First-principles data

We ran PBEsol on magnesium cadmium selenide (MgCd₄Se₅) (space group No. 119) (+2% [110] uniaxial strain) and found that its mean strain normal to the load axis is -0.838 %.
When CdHgSe2 (space group P-4m2) (+0.5% biaxial strain in the (001) plane) is calculated with PBE+D3(BJ), the V/N is 29.2 Å3/atom.
When ScAg2 (space group I4/mmm) is calculated with LDA, the density of electronic states g(E) within roughly 0.2 eV on either side of the Fermi level is 0.404 states/eV per atom and the average Fermi velocity is 5.150 10⁵ m/s.
When Ga2AlP2Sb (space group P3m1) is calculated with PBEsol, the modulus of rigidity (Hill average) is 38.17 GPa, the polycrystalline Young's modulus (Hill) is 96.92 GPa, the elastic constant C11 is 125.0 GPa, the elastic constant C12 is 47.62 GPa, the elastic constant C13 is 35.21 GPa and the elastic constant C33 is 144.8 GPa.
When nickel monogermanide (space group No. 194) is calculated with MACE-MPA-0 (machine-learned potential), the K0 is 129 GPa.
We ran SevenNet-0 (machine-learned potential) on hcp iridium ((0001) biaxial strain, ε = -3%) (remark: without LO-TO splitting) and found that its top zone-centre optical mode is 106 1/cm.
We ran TPSS on CuAu-ordered InGaP₂ and found that its V/N is 23.3 Å3/atom.
We ran HSE06 on R-phase bismuth iron oxide ((0001) biaxial strain, ε = +1.5%) and found that its computed bandgap energy is 3.21 eV.